First-principles data

With one-shot HSE06 on r2SCAN+rVV10 orbitals and geometries, we obtain for a freestanding (111)-oriented film of cubic HfO2 (P-43m, 5 cation layers thick) (at +1.5% biaxial strain, bare, held to its symmetry) (remark: not checked against measurements; keeps its phase only while its symmetry is held; the k-mesh can miss a band edge) an electron affinity (from the bulk band edge, polarization's positive face) of 2.24 eV and an electron affinity (from the bulk band edge, polarization's negative face) of 2.19 eV.
With optB88-vdW//rev-vdW-DF2, we obtain for Al(CH3)Cl* → Al(CH3)* + Cl* on Mo(111) (remark: this method puts whole depositions too far uphill) a reaction energy (each species adsorbed separately) of -0.18 eV.
With ωB97M-V//ωB97X-D3(BJ), we obtain for the gas-phase dissociative electron attachment e⁻ + RuMeF2 → RuF2⁻ + CH3 (remark: not checked against measurements) a thermochemical threshold energy at 0 K of -0.04 eV.
With harmonic transition-state theory on rev-vdW-DF2, we obtain for the decomposition of chemisorbed or physisorbed Al(CH3)2ClF to surface-bound Al(CH3)2F and Cl on Al/Rh-terminated RhAl(110) (remark: this method missed its lab check on barriers) a log10 of the forward rate constant in s⁻¹ (200 °C) of 8.7, a log10 of the forward rate constant in s⁻¹ (300 °C) of 9.5, a log10 of the forward rate constant in s⁻¹ (400 °C) of 10.0 and a log10 of the backward rate constant in s⁻¹ (300 °C, per site at unit coverages) of 7.1.